{"compound": "GeSe2 glass", "system": "reaction Ge-Se + NH3 → Ge-NH2 + H-Se of one molecule with one Ge-Se bond, prior to gas exposure, at one typical 2.38 Å bond between the Ge to be attacked (bound to 4 Se) and the leaving Se (bound to 2 Ge, bond angle 80°)", "method": "r²SCAN+rVV10", "remark": "a learned potential made the glass", "Bader charge on the attacked Ge atom [e]": 1.00, "Bader charge on the leaving Se atom [e]": -0.50}
{"compound": "GeSe glass", "system": "reaction Ge-Se + HCl → Ge-Cl + H-Se of one molecule with one Ge-Se bond, at one 2.4 Å bond picked as typical, with the attacked Ge bonded to 2 Se and 2 Ge, and the leaving Se to 2 Ge at an angle of 96° to the bond, at the transition state", "method": "r²SCAN+rVV10", "remark": "a learned potential made the glass; other bonds change too; the highest of 2 saddles; the attacked bond doesn't fully break", "Bader charge on the attacked Ge atom [e]": 0.52, "Bader charge on the leaving Se atom [e]": -0.14, "atoms-in-molecules (AIM) net charge of the molecule's chlorine [e]": -0.62, "net atomic charge of the transferred H from Bader analysis [e]": 0.02}
{"compound": "GeS2 glass", "system": "reaction Ge-S + H2S → Ge-SH + H-S of one molecule with one Ge-S bond, before the molecule approaches to attack Ge with 3 S neighbours, at one 2.15 Å bond chosen for a low-lying transition state, the departing S joined to 2 Ge at 105° to the bond", "method": "r²SCAN+rVV10", "remark": "a learned potential made the glass", "Bader charge on the attacked Ge atom [e]": 1.31, "Bader charge on the leaving S atom [e]": -0.62}